{"formula": "InB2N2P", "sg": "P3m1", "xc": "r2SCAN+SOC", "formation energy from the elements [eV per atom]": -0.16}
{"formula": "ordered Nb0.5Ta0.5C", "sg": "P4/nmm", "xc": "r2SCAN", "formation energy from the elements [eV per atom]": -0.72}
{"formula": "YScAl2N4", "sg": "P4mm", "xc": "PET-OMat-S (machine-learned potential)", "formation energy from the elements [eV per atom]": -1.37}
{"formula": "NbWRhAl", "sg": "P4mm", "xc": "PET-OMat-S (machine-learned potential)", "formation energy from the elements [eV per atom]": -0.25}
{"formula": "W2RhAl5", "sg": "P4/mmm", "xc": "PBE", "remark": "doubtful: it includes the strain energy of another functional's geometry", "formation energy from the elements [eV per atom]": -0.11}
{"formula": "In2Sn", "sg": "Fm-3m", "xc": "r2SCAN+D3(BJ)-ATM", "formation energy from the elements [eV per atom]": 0.06}
{"formula": "beryllium monoxide (BeO)", "sg": "P4_2/mnm", "xc": "PBE+D3(BJ)", "formation energy from the elements [eV per atom]": -2.77, "lab value": "BeO (bromellite, P63mc): formation enthalpy -598.7 kJ/mol (298 K)"}
{"formula": "ordered In0.5Ga0.5N", "sg": "P3m1", "xc": "PBEsol", "formation energy from the elements [eV per atom]": -0.25}
{"formula": "NiPtCu2", "sg": "I4/mmm", "xc": "PBE", "formation energy from the elements [eV per atom]": -0.06}
{"formula": "KSnP", "sg": "P6_3/mmc", "xc": "PBEsol", "formation energy from the elements [eV per atom]": -0.09}
{"formula": "LiHgP", "sg": "F-43m", "xc": "PET-OMAD-S (machine-learned potential)", "formation energy from the elements [eV per atom]": -0.33}
{"formula": "HfRuPtSi2", "sg": "I-4m2", "xc": "revPBE", "formation energy from the elements [eV per atom]": -0.74}